DFT results

Crystal  Symmetry  Functional  Result
trigonal Li2CaO2  P-3m1  r²SCAN  density 2.74 g cm⁻³; signed distance to the hull of all other phases (positive above) 26 meV/atom; atomisation energy per atom 4.63 eV atom⁻¹
K3VO4  P213  r²SCAN+U  density 2.73 g cm⁻³; signed distance to the hull of all other phases (positive above) 17 meV/atom
tetragonal K2Nb2O5  P4/mmm  r²SCAN  density 4.40 g cm⁻³; signed distance to the hull of all other phases (positive above) 158 meV/atom; atomisation energy per atom 5.62 eV atom⁻¹; total density of states (TDOS) at E_F 0.27 per eV per atom
triclinic V7SbO20  P1  r²SCAN+rVV10  density 3.75 g cm⁻³